Calculated properties

Task: estimate the PET-OMat-S (machine-learned potential) result for monoclinic Ir2Ge3 (space group C2/c, #15).
Answer: VRH shear modulus G 53.63 GPa, E_VRH 140.9 GPa, Poisson's ratio (Voigt–Reuss–Hill average) 0.314, vL (polycrystal) 4.227 km/s, polycrystalline transverse sound velocity 2.203 km/s and Debye temperature (elastic) 279.5 K

Task: estimate the MACE-MPA-0 (machine-learned potential) result for monoclinic Ta2SnO6 (space group C2/m, #12).
Answer: VRH shear modulus G 45.66 GPa, E_VRH 119.8 GPa, Poisson's ratio (Voigt–Reuss–Hill average) 0.312, vL (polycrystal) 4.848 km/s, polycrystalline transverse sound velocity 2.534 km/s and Debye temperature (elastic) 342.5 K